- amorphous SiO2 with 4.1 Si-CH3 per nm², recoil ejection of CH3 from the surface, kick along the outward normal to the group CH3 as a whole, which has 1 C-Si bond to the surface and whose C lies 0.82 Å below the highest atom, 1.45 nm² cell at 0 K, one trajectory after a recoil of 4.993 eV: r²SCAN molecular dynamics (remark: a learned potential made the glass) force on CH3 at 6.85 fs (positive back toward the surface) 3.40 eV/Å, force on CH3 at 14.71 fs (positive back toward the surface) 3.07 eV/Å, force on CH3 at 26.71 fs (positive back toward the surface) 1.45 eV/Å, force on CH3 at 43.21 fs (positive back toward the surface) 0.55 eV/Å